Calculated properties

Crystal	Symmetry	Theory	B$_0$ [GPa]
Sc$_6$Si$_2$AsSe$_3$	No. 12	r2SCAN	83
titanium tribromide	No. 2	r2SCAN+U+rVV10	17
Mg$_4$N$_2$S	No. 63	r2SCAN	103
Nd3MnBi5	P63/mcm	r2SCAN+rVV10	60
Ba$_4$AlNbO$_8$	No. 14	r2SCAN	82
La$_2$RhPd	No. 38	r2SCAN	76
Y$_2$ZrPd$_9$	No. 123	r2SCAN	151
Tb3Os4Ge13	Pm-3n	r2SCAN	128
ScMgAu$_2$	No. 225	r2SCAN	106
chalcopyrite zinc tin nitride	No. 122	r2SCAN	152
Sc$_5$Ti	No. 65	r2SCAN	60
Nb$_2$Mn$_3$Fe	No. 194	r2SCAN	140
Sc$_5$ZrN$_6$	No. 12	r2SCAN	222
YScAgIn	F-43m	r2SCAN	74
Rh$_4$Zn$_2$AlSn	No. 123	r2SCAN	200
NbWIr$_2$	No. 123	r2SCAN	316
PdIn$_2$	No. 225	r2SCAN	90
C$_4$H$_2$O$_4$N$_2$	No. 14	r2SCAN+rVV10	25
Y$_8$Se	No. 189	r2SCAN	45
Ni$_2$CuAl	No. 123	r2SCAN	189
V2MnRh3	Cmmm	r2SCAN	203
CaGaB$_3$O$_7$	No. 67	r2SCAN	193
Sr$_3$Rh$_7$Ga$_2$	No. 166	r2SCAN	125
YHfZn$_{17}$	No. 160	r2SCAN	104